First-principles data

compound	space group	system	theory	remark	result
ZnCdSi2O6	No. 8	(010) biaxial strain, ε = +1.5%	PBEsol	doubtful	hole mass (harmonic mean over directions) 0.822 m_e
SrCaTiSnO6	Pmmm	at 7.5 GPa	rigid-ion Morse (force field)	-	volume 12.0 Å³/atom
HfZrS3O	No. 38	-	SevenNet-l3i5 (machine-learned potential)	-	energy of formation -1.87 eV/atom
TiO2(B)	-	(001) biaxial strain, ε = +2.4%	LDA	-	energy relative to the unstrained cell 15.89 meV/atom; mean in-plane stress, positive in tension 8.788 GPa